{"formula": "Bi2MnSe4", "sg": "C2/m", "xc": "r2SCAN+rVV10", "mean Bader effective charge QB of Bi [e]": 1.12, "mean Bader effective charge QB of Mn [e]": 1.18, "mean Bader effective charge QB of Se [e]": -0.86}
{"formula": "Sn3GaRh4Ca2", "sg": "P-4m2", "xc": "r²SCAN", "mean Bader effective charge QB of Ca [e]": 1.45, "mean Bader effective charge QB of Rh [e]": -0.99, "mean Bader effective charge QB of Ga [e]": 0.27, "mean Bader effective charge QB of Sn [e]": 0.26}